DFT results

We ran DFT-PBEsol on a (0 0 1)-oriented surface of CoPtSi2 (P21, No. 4) (14.4 Å film) and found that its electron work function is 5.04 eV.